First-principles data

compound & symmetry & case & theory & remark & distance from Zn to its nearest atom (at the core, charge 0) [Å] & Löwdin charge of Zn (at the core, charge 0) [e] & distance of its best site from the core's centre (charge 0) [Å] & excess Voronoi volume of its best site in the clean core (charge 0) [%] \\
\hline
GaP & F-43m & interstitial Zn at the Ga core of the Lomer edge dislocation, Burgers vector 1/2⟨110⟩, line along ⟨110⟩, glide plane (001), core structure: 5/7 ring, one defect per 15.4 Å of line & r2SCAN meta-GGA & the crystal between the cell's cores is strongly sheared & 2.27 & 1.27 & 3.2 & 7.9 \\